Calculations on an O atom (bonded to 2 In and 2 Zn; 3.26 Å from the defect) at interstitial H (charge -1; as a hydroxyl; nearest metals Zn at 2.7 Å, In at 2.8 Å, Ga at 2.8 Å, In at 3.0 Å and Zn at 3.1 Å) in amorphous InGaZnO4 with a low mass density of 5.24 g cm⁻³ with HSE06 on r2SCAN geometries (remark: such values missed their lab check; a learned potential made the glass; metals trap two of the electrons, and in HSE06 such forms are almost never as stable as charge +1; includes a lasting rearrangement of the glass) yield a C_Q (e²qQ/h) of ¹⁷O of 1.43 MHz.
With r2SCAN+rVV10, we obtain for MoCl5 on amorphous SiO2 carrying OSiMe3 and OH at 2.1 and 2.1 per nm², respectively (coverage 0.69 per nm², intact) (remark: distant slab atoms move, so it may depend on the cell's size; one small patch, and a learned potential made the glass; the surface is metastable, as it has a lower form) a length of the shortest adsorbate-to-surface Mo-O bond of 2.32 Å, a shortest hydrogen bond donated by surface O-H groups, H···Cl distance of 2.57 Å and a largest Mo-Cl bond length change, adsorbed minus free molecule of 0.078 Å.